Calculated properties

compound, symmetry, method, result
CsCrVCl6, P312, DFT-HSE06, calculated band gap 2.00 eV
SrGeSe2, Pmn21, r2SCAN+rVV10, volume 27.3 Å³ per atom